First-principles data

1. Ac2ONI [I-4m2, no. 119]: r²SCAN+rVV10 m* of holes parallel to the (001) plane 1.1 mₑ
2. LaY4Te5 [Immm, no. 71]: r²SCAN+rVV10 distance between the nearest yttrium and tellurium atoms 3.05 angstrom, distance between the nearest lanthanum and tellurium atoms 3.11 angstrom